DFT results

DFT-LDA gives La2YCu3O6 in C2/m (-1.5% biaxial strain in the (001) plane) a calculated smallest direct gap of 2.599 eV. PET-OMat-S (machine-learned potential) gives Ba$_{6}$Zn$_{2}$AgIn$_{3}$ intermetallic in No. 71 (remark: without LO-TO splitting) a highest-frequency Γ mode without LO–TO splitting of 88 cm-1. SevenNet-l3i5 (machine-learned potential) predicts that Zr$_{2}$Nb$_{2}$CN$_{3}$ in No. 44 (remark: without LO-TO splitting) has a highest-frequency Γ mode without LO–TO splitting of 519 cm-1. N12 predicts that Cu$_{4}$Ga intermetallic in No. 87 (remark: doubtful: it includes the strain energy of another functional's geometry) has an E$_{f}$ of -0.13 eV/atom.